Crystal; Symmetry; Case; Functional; Remark; Result
MnPt10; C2/m, #12; -; MS-B86bl; -; net magnetic moment 0.41 μB/atom
KO6RbU2; Fm-3m, #225; uniaxially strained by +3% along [111]; r2SCAN; -; net magnetic moment 0.20 μB/atom
Ni2Se3; R-3m, #166; under 4.5 GPa; PBEsol+DMFT; -; theoretical band gap 0.00 eV
tin carbide; P6_3mc, #186; -; PBEsol; doubtful; static dielectric constant 13.9